DFT results

At the RPBE ΔSCF on r2SCAN+rVV10 geometries level, a surface Ru atom (bonded to 2 H and 9 Ru, and to 2 C of the adsorbate; 0.2 Å above the adsorbate-free surface's top heavy atom) beside intact adsorbed C2H2 on Ru(0001) surface with a monolayer of hydrogen adsorbed at fcc hollow sites (coverage 0.99 per nm²) (remark: at best metastable, as a reacted form is lower; a bond of the surface opens) shows a Ru 3d5/2 binding energy (referenced to the Fermi level, calibrated to one measured line) of 279.99 eV and a Ru 3d5/2 core-level shift with respect to the substrate line of -0.01 eV.